DFT results

Mn2Fe3Al3 [Immm] by MACE-MPA-0 (machine-learned potential) => E$_{form}$ -0.2 eV per atom
orthorhombic Ba$_4$Pd$_8$As$_4$Bi$_3$Sb [Amm2] by r2SCAN => E$_{form}$ -0.8 eV per atom
RuAl2 [Fddd] by SCAN (remark: doubtful: it includes the strain energy of another functional's geometry) => E$_{form}$ -0.8 eV per atom
HgMgZn2Te4 [Pm] by HSE06 => E$_{form}$ -0.6 eV per atom
orthorhombic Au$_2$CsP [Cmcm] by N12 => E$_{form}$ -0.4 eV per atom
orthorhombic Cd$_6$Mn [Cmcm] by PET-OMat-S (machine-learned potential) => E$_{form}$ 0.1 eV per atom
hexagonal yttrium selenide fluoride [P-6m2] by r2SCAN => E$_{form}$ -3.2 eV per atom
rhombohedral GaAl$_3$Zn$_2$Se$_8$ [R-3m] by PBEsol => E$_{form}$ -0.7 eV per atom
majindeite (Mo$_3$Mg$_2$O$_8$) by revTPSS (remark: doubtful: it includes the strain energy of another functional's geometry) => E$_{form}$ -2.2 eV per atom
triclinic Bi$_4$MgO$_8$ [P-1] by LDA (remark: doubtful: it includes the strain energy of another functional's geometry) => E$_{form}$ -1.6 eV per atom
tetragonal Co$_2$YSi$_2$ [I4/mmm] by HSE06 (remark: doubtful: it includes the strain energy of another functional's geometry) => E$_{form}$ -0.7 eV per atom
YNi4GaAl2 [R-3m] by SevenNet-l3i5 (machine-learned potential) => E$_{form}$ -0.6 eV per atom
ScTi3Co2Ni6 [Cm] by SOGGA (remark: doubtful: it includes the strain energy of another functional's geometry) => E$_{form}$ -0.4 eV per atom
GaAlSb2 [Pmn21] by HSE06 => E$_{form}$ -0.3 eV per atom
monoclinic Bi$_2$SSeI$_2$ [Pm] by rVV10 => E$_{form}$ -0.6 eV per atom
Cr4AgZnTe5Se3 [Cm] by r2SCAN+rVV10 (remark: doubtful: it includes the strain energy of another functional's geometry) => E$_{form}$ -0.5 eV per atom